Calculated properties

harmonic transition-state theory on r2SCAN+rVV10//rev-vdW-DF2 predicts that the reaction H2* → 2 H* on N-precovered (9.6 nm⁻²), Si-terminated tetragonal WSi2(112) (simulation cell of 1.24 nm² in the surface plane) (remark: the same calculation in rev-vdW-DF2 missed its lab check on clean surfaces' barriers; the surface itself rearranges; the layer rearranges into a lower form than its reference; the layer has a lower arrangement that the search missed; counts from the reactant's rearranged layer; the top may be too high, as its layer is in a higher form than the reactant's; may include a further rebuilding of the surface) has a log10 of the forward rate coefficient in s⁻¹ at 200 °C of -1.2, a log10 of the forward rate coefficient in s⁻¹ at 300 °C of 0.9 and a log10 of the forward rate coefficient in s⁻¹ at 400 °C of 2.3.

rev-vdW-DF2 predicts that RuCl4* on CO-precovered Ru(0001), 7.9 CO nm⁻² (simulation cell of 1.02 nm² in the surface plane) has a shortest Ru(adsorbate)–Ru(surface) bond length of 2.64 Å, a closest Cl(ads)–Ru(surf) contact of 2.41 Å and a d_max(Ru-Cl) within the adsorbate of 2.42 Å.

HSE06//r2SCAN+rVV10 predicts that the reaction H2O(g) → O(surface) + H2(g) on Ge(100)-(2×1), with one H on each dimer atom, after adsorbing 18.8 O per nm² (1.28 nm² cell) (remark: r2SCAN+rVV10 missed its lab check on metals; a rebuilt layer, which a real surface needn't reach) has an average ΔE of reaction over the coverage range from zero to the present coverage of 0.04 eV.

LDA on r2SCAN+rVV10 geometries predicts that Gd in place of Zr at the 180° domain wall on (010) in polar orthorhombic (Pca21) ZrO2 (with the tetragonal pattern kept and the polar layers in register, charge -1, defect at (0, 0, 0) of the non-polar parent's cell, one defect per 54 Å² of wall, wall moving with oxygen staying in its cation tetrahedron) (remark: not checked against measurements; the wall slides freely from some places; uncorrected for its images' field, which can attract the wall; may be far too low, as this method favours a form midway through the step) has an energy barrier for the domain wall to step through the defect in the easier direction of 0.028 eV and an energy barrier for the domain wall to step through the defect in the harder direction of 0.193 eV.

hybrid DFT (HSE06) predicts that an O vacancy near the interface of orthorhombic Hf0.5Zr0.5O2(100) on amorphous Al2O3 (3.3 Å into the orthorhombic Hf0.5Zr0.5O2 from interface 1, at a site bonded to 1 Hf + 2 Zr) (remark: one site in one model; shallow levels aren't counted) has a favored charge state at EF = EV of orthorhombic Hf0.5Zr0.5O2 of 2 e and a lowest-energy charge state with the Fermi level at the conduction-band minimum of orthorhombic Hf0.5Zr0.5O2 of -2 e.

DFT (r2SCAN) predicts that interstitial Ga near the interface of amorphous SiO2 on amorphous InGaZnO4 (model 2) (0.9 Å into the amorphous InGaZnO4 from interface 2, bonded to 5 O at charge +3, bonded to 3 O + 1 Si at charge +1) (remark: one site in one model; one charge is only metastable; not converged with the cell's size; an unsure charge correction; its depth differs with its charge; the same calculation in HSE06 missed its lab check) has a (+3/+2) charge transition level above the VBM of amorphous InGaZnO4 of 3.93 eV.

rev-vdW-DF2 gives the band of the Hf-O stretch of OH bonded to Hf (mixed with the motion of the slab's own bonds; 3 modes per cell) at the reacting site before the step O-H* + O-Hf(OH)3* → (O)2Hf(OH)2* + H2O (earlier: HfCl4 binds at O-H and loses Cl as HCl, then H2O replaces the grafted group's Cl with OH, releasing HCl (three times)) on hydroxyl-covered (0001) face of alpha-Al2O3 with 15.3 bridged OH groups/nm² (lateral cell size 1.4 nm²) (remark: not checked against measurements; less sure, as it couples to atoms that were held) an integrated IR absorption intensity per cell, polarised along the surface normal of 46 km/mol.

DFT-PBEsol gives diffusion of the interstitial N along the coincidence interface of Si-terminated NiSi2(111) with N-terminated TiN(111) (matched at 7:12 surface cells, rotated by 10.9°, TiN strained by -2.8% and -2.8%) (remark: the same calculation in r2SCAN missed its lab check; an idealized interface) a diffusion barrier along [-101] of 1.68 eV, a diffusion barrier along [1-21] of 1.68 eV, a lowest activation energy for migration along the boundary minus that in the bulk of 1.33 eV and a migration barrier in the easiest direction minus the bulk's, plus the segregation energy of -0.59 eV.

ωB97M-V//ωB97X-D3(BJ) gives the gas-phase ion-pair formation e⁻ + Rh(CO)(NH3) → Rh(NH3)⁻ (as loosely held pieces) + CO⁺ + e⁻ (remark: not checked against measurements) a 0 K thermochemical limit for the reaction of 16.39 eV.

DD-r2SCAN predicts that interstitial Au in zinc-blende GaAs (F-43m) (net spin 1 μB at charge 0 and 0 μB at charge -1, in a metastable form at charge -1) (remark: one charge is never the lowest (negative U)) has a configuration coordinate displacement ΔQ for the 0/-1 transition of 5.46 amu^½ Å and a largest atomic displacement between the 0 and -1 charge states of 0.40 Å.

transition-state theory with Eckart tunneling on PW6B95-D3(BJ)//ωB97X-D3(BJ) gives the protonolysis reaction HfI4 + CH3CH(CH3)OH → Hf(CH3CH(CH3)O)I3 + HI in the gas phase (remark: the same calculation in ωB97M-V missed its lab check on rates) a log10 k at 100 °C (high-pressure limit, k in cm³ molecule⁻¹ s⁻¹) of -14.6, a log10 k at 200 °C (high-pressure limit, k in cm³ molecule⁻¹ s⁻¹) of -14.7, a log10 k at 300 °C (high-pressure limit, k in cm³ molecule⁻¹ s⁻¹) of -14.7 and a log10 k at 400 °C (high-pressure limit, k in cm³ molecule⁻¹ s⁻¹) of -14.6.

r2SCAN ΔSCF on r2SCAN+rVV10 geometries gives a Zn atom (in CH3Zn; bonded to C, and to Ge of the surface) of reacted ZnMe2 (split into CH3Zn (on Ge) and CH3 (on Si)) on Si0.5Ge0.5(100)-(2×1), with one H on each dimer atom (coverage 0.82 per nm²) (remark: its lab check passed, but had no case like this; one random arrangement of the alloy; its calibration, in a metal, may not carry over; other products may be lower) a Zn 2p3/2 BE (vs. E_vac of the adsorbate-free surface, one-point calibration to experiment) of 1027.30 eV.

DFT (r2SCAN) predicts that an In atom (neighbours O at 2.11, 2.14, 2.20 and 2.53 Å; nearest metal In at 3.30 Å; 2.01 Å from the defect) with the most spin in its sphere at an O vacancy holding one H (charge 0; as H on metal; the missing O was bonded to 2 In and 1 Ga; nearest metals In at 2.0 Å, Ga at 2.2 Å, Ga at 2.9 Å, In at 3.3 Å and In at 3.6 Å) in amorphous indium-gallium oxide (3:1 In:Ga) (remark: not checked against measurements; a learned potential made the glass; it may ionize in a larger cell; this method's Ga and In couplings were 30 to 70% too small in two measured radicals; the isotropic part lacks core polarization; this form is never the stable one in HSE06) has a ¹¹⁵In isotropic hyperfine coupling constant of 6367 MHz, a ¹¹⁵In hyperfine coupling tensor principal component (smallest in magnitude) of 6303 MHz, an intermediate-magnitude principal value of the ¹¹⁵In hyperfine tensor of 6310 MHz and a principal ¹¹⁵In hyperfine coupling constant of greatest magnitude of 6487 MHz.

DFT-PBEsol predicts that the band of the antisymmetric C-H stretch of CH3 bonded to N (the lower in wavenumber of 2 such; 2 modes per cell) at the reacting site before the step O-Hf(C5H5)(NMe2)(OH)* + H2O → O-Hf(C5H5)(OH)2* + HNMe2 (earlier: HfCp(NMe2)3 binds at O-H and loses NMe2 as HNMe2, then H2O replaces the grafted group's NMe2 with OH, releasing HNMe2) on (101)-oriented alpha-cristobalite SiO2 with 4.9 Q3 Si-OH surface sites per nm² (lateral cell size 1.6 nm²) (remark: not checked against measurements) has an integrated IR absorption intensity per cell, polarised along the surface normal of 21 km/mol.

transition-state theory on HSE06//r2SCAN+rVV10 with r2SCAN+rVV10's prefactor gives a single Na adatom on Si(111), with one Cl on each top Si atom (remark: the same calculation in r2SCAN+rVV10 missed its lab check on barriers; the program warned about an electronic state; may depend on the cell and k-mesh) a hopping rate per path in the easiest direction at 25 °C of 7.1e+09 s⁻¹, a hopping rate per path in the easiest direction at 100 °C of 2.5e+10 s⁻¹ and a hopping rate per path in the easiest direction at 250 °C of 1.1e+11 s⁻¹.

G0W0@ωB97X-D3(BJ)//ωB97X-D3(BJ) gives gaseous SiBr(OMe)2 (name: bromodimethoxosilicon) (remark: not checked against measurements) an IE of occupied level 13, numbered from the top with degenerate levels merged of 16.2 eV, an IE of occupied level 14, numbered from the top with degenerate levels merged of 16.8 eV, an IE of occupied level 15, numbered from the top with degenerate levels merged of 18.1 eV, an IE of occupied level 16, numbered from the top with degenerate levels merged of 22.7 eV, an IE of occupied level 17, numbered from the top with degenerate levels merged of 23.3 eV and an IE of occupied level 18, numbered from the top with degenerate levels merged of 24.0 eV.

BEEF-vdW on rev-vdW-DF2 geometries predicts that an ordered monolayer of the alkyne C8H6 (R-C≡CH → RCC* + ½ H2, R = phenyl) on bare Ni(111) substrate (molecular coverage 3.85 nm⁻², 2 per periodic cell) (remark: not checked against measurements; uncertain by about 0.2 μB) has a FM slab spin moment difference, coated minus uncoated of -1.3 μB per molecule.

r2SCAN ΔSCF on r2SCAN+rVV10 geometries predicts that an N atom (bonded to 2 C and Si, and to Ti of the surface) of intact adsorbed SiH3(NMe2) on clean TiN(100) surface (surface coverage 0.86 nm⁻²) (remark: not checked against measurements; the hole is probably overscreened in this small cell) has a core-level N 1s binding-energy shift (relative to N bonded to 2 C and Si in gaseous SiH3(NMe2), after adding the adsorbate-free surface's work function) of -1.78 eV and a final-state (screening) part of the N 1s shift (relative to N bonded to 2 C and Si in gaseous SiH3(NMe2), after adding the adsorbate-free surface's work function) of -2.43 eV.

PBEsol on HSE06 geometries predicts that H_i-B_Si in hafnon (HfSiO4) (charge +1, spin 1/2, about C1 symmetry, nucleus: O with 1 B at 1.55 Å and 2 Hf at 2.33 to 2.46 Å, with the most spin) has a ¹⁷O Fermi contact term of -24.2 MHz, an anisotropic ¹⁷O hyperfine coupling constant b (A∥ = a + 2b) of -84.1 MHz, a ¹⁷O quadrupole coupling constant of -6.98 MHz and an integrated spin magnetization in the atom's Voronoi volume of 0.566 electrons.

r2SCAN with half a core hole gives an O atom (of a hydroxyl; neighbours In at 2.25 Å (which has 5 O), In at 2.27 Å (5 O), In at 2.51 Å (7 O); H at 0.979 Å; 0.98 Å from the defect) at interstitial H (charge +1; as a hydroxyl; nearest metals Zn at 2.5 Å, In at 2.5 Å, In at 2.8 Å, In at 2.9 Å and Ga at 2.9 Å) in a-InGaZnO (In:Ga:Zn = 3:1:2) (remark: such values missed their lab check; a learned potential made the glass) a chemical shift of the O K absorption edge onset vs. the same atom with the defect absent of 2.01 eV and a defect-induced shift of the same atom's O K-edge absorption centroid of 1.15 eV.

RPBE on r2SCAN geometries predicts that dissolved Y in TiC (Fm-3m) (rich limits set by the pure elements or spontaneous vacancies, ignoring other compounds) (remark: the same calculation in r2SCAN missed its lab check; this route is in doubt) has an equilibrium Ea for Ti-vacancy-assisted diffusion from the ground-state site, Ti-rich of 8.32 eV and a Q (V_Ti mechanism, equilibrium, C-rich, from the most stable site) of 7.82 eV.

r2SCAN+rVV10 predicts that the reaction Si-N + HCl → Si-Cl + H-N of one molecule with one Si-N bond in hydrogenated amorphous silicon carbon nitride (SiCN:H) with 21 at.% H (model composition Si46N32C26H28) (one scissile bond (1.79 Å) chosen for a low-lying product state, attacked Si centre bound to 1 H and 3 N, leaving-group N bound to 3 Si at 89° and 120° to the scissile bond) (remark: not checked against measurements; the glass is a bond-switching model; this glass's gap and easiest reactions may be those of defects) has an E(pre-reaction complex) − E(empty glass) − E(free molecule) of -0.58 eV.

r2SCAN+rVV10 gives a rearranged OH-bearing amorphous InGaZnO4 surface at an adsorbed HCl coverage of 5.2 nm⁻² (lateral cell area of 1.16 nm²) (remark: a rebuilt layer, which a real surface needn't reach; from a provisional projection; one patch of a glass that a learned potential made) an initial mean ICOHP of intact Ga–O backbonds, surface Ga later bonded to 1 added Cl of -6.37 eV and a mean ICOHP of the intact Ga–O back bonds after modification, for surface Ga bonded to 1 added Cl of -5.71 eV.

LAK on r2SCAN geometries predicts that cubic BN (F-43m) containing 2.7×10²¹ cm⁻³ substitutional S on N sites (3.12% site fraction) (periodic dopants in the neutral charge state, lattice vectors of the r2SCAN-relaxed undoped host, spin-orbit effects omitted) (remark: the same calculation in HSE06 missed its lab check) has a rigid-band electron optical effective mass of the undoped host at equal carrier density of 0.450 mₑ and a bare plasma energy for the same number of electrons in the rigid bands of the undoped host of 2.85 eV.

r2SCAN+rVV10 predicts that the reaction PH2C(CH3)3(g) → PHC(CH3)3* + H* (dissociative adsorption) at the two atoms of one dimer (bare As and bare As) on clean AlAs(001) c(4×4)β (middle dimer of its block, 1.28 nm² cell) (remark: its k-points omit Γ, so the gap may be too wide) has a calculated thin-slab band gap with surface states for the starting surface of 1.18 eV and a calculated thin-slab band gap including surface states at the transition state of 0.88 eV.

r2SCAN ΔSCF on r2SCAN+rVV10 geometries predicts that a Cl atom (in Cl3W; bonded to W, and to Al of the surface; one of 3 alike) of the adsorbed product of the step WCl4* → WCl3* + Cl* (earlier: WCl5 dissociates at its bond to Cl) on adsorbate-free Al(111) (surface coverage 0.91 nm⁻²) (remark: not checked against measurements; the product may have lower forms) has a Cl 2p3/2 BE shift (after adding the work function of the surface without adsorbates, reference: Cl attached to H in HCl vapor) of -4.35 eV, a Cl 2p3/2 BE shift, initial-state part (adsorbate-free surface WF added, reference: Cl bonded to H in gas-phase HCl) of -0.57 eV and a Cl 2p3/2 BE shift due to final-state effects, referenced to Cl bound to H in HCl vapor (WF of the adsorbate-free surface added to the BE) of -3.78 eV.

DFT (r2SCAN) predicts that extra In atom at an interstitial site near the amorphous Al2O3/amorphous InGaZn4O7 interface (4.5 Å into the amorphous Al2O3 from interface 2, bonded to 6 O at charge +3, bonded to 1 Al + 1 O at charge +1) (remark: one site in one model; the same calculation in HSE06 missed its lab check) has a U_eff = E(q+1) + E(q−1) − 2E(q) at q = +2 of -1.00 eV.

r2SCAN+rVV10 gives La,H-codoped polar orthorhombic Hf0.5Zr0.5O2 (Pca2₁) with La on 3.12% of cation sites and H on 1.56% of anion sites (zero stress, one Zr16Hf15LaO63H SQS supercell, best unconstrained minimum-energy path found for switching 32 f.u.) (remark: not checked against measurements) a ferroelectric switching barrier of 57.3 meV per formula unit.

RPBE//rev-vdW-DF2 gives CH3CH2OH* → CH2CH2OH* + H* on Rh(111) already carrying 3.0 × 10¹⁴ PF3/cm² (simulation cell of 1.01 nm² in the surface plane) (remark: any barrier to entering the layer is left out) a transition-state energy relative to the gas-phase reactant of 1.05 eV.

rev-vdW-DF2//r2SCAN+rVV10 gives the ligand transfer Cl* + Al(CH3)3 → CH3* + AlCl(CH3)2, which hands CH3 to a top Co atom (originally bonded to 5 Cl) on CoCl2(10-14) (1.49 nm² cell) (remark: not checked against measurements) an adsorption energy of the unreacted molecule (negative = exothermic) of -0.85 eV and a reaction energy from the separated reactants to the separated products of 0.38 eV.

r2SCAN+rVV10 predicts that a near-interface C dangling bond (top-layer C_Si, three C–C back bonds) in model 4 of polar-face 4H-SiC/SiO2 (0.9 Å into the 4H-SiC from interface 1, the Si face, (0001), of 4H-SiC against SiO2, total charge 0, reaction: C-H + NH3 → C-NH2 + H2) (remark: one path at one site in one model; the bonds that change differ from those named; not checked against measurements) has a ΔEIS relative to a lone neutral passivated DB and NH3 gas of 0.00 eV, an energy of the activated complex (ref. charge-neutral passivated site alone and free NH3) of 3.79 eV and a FS energy vs. lone neutral passivated center and NH3(g) of 0.89 eV.

r2SCAN on HSE06 geometries gives O_C-O_C in cubic C (Fd-3m) (charge +1, spin 1/2, about Cs symmetry, nucleus: O with 2 C at 1.40 Å, part of the defect, 2.03 Å from the atom with the most spin) (remark: in a test radical the isotropic part was over 25% off the all-electron value) a ¹⁷O Fermi contact term of -217 MHz and an anisotropic ¹⁷O hyperfine coupling constant b (A∥ = a + 2b) of -14.2 MHz.